Computed values

r2SCAN+rVV10 gives an N atom (in C4H10N; bonded to 2 C, and to Si of the surface) of reacted SiH2(NEt2)2 (split into C4H12NSi (on O) and C4H10N (on Si)) on dried a-SiO2 with strained, exposed Si atoms and 1.4 free OH groups per nm² (θ = 0.69 nm⁻²) (remark: one small patch, and a learned potential made the glass; the surface is metastable, as it has a lower form; other products may be lower) a N-C bond length (min) of 1.46 Å, a maximum N–C bond length of 1.47 Å, a nitrogen–silicon bond distance to the surface of 1.68 Å and a perpendicular height above the outermost heavy atom of the adsorbate-free substrate of 0.1 Å.